First-principles data

HCl/wz-ZnO(10$\bar{1}$0) (clean) (coverage 0.75 per nm², reacted: split into Cl (on Zn) and H (on O), 1 Cl-H bond opened) was studied in r2SCAN+rVV10, where its shortest Cl-Zn bond length between adsorbate and surface equals 2.29 Å and its shortest H-O bond length between adsorbate and surface equals 0.97 Å.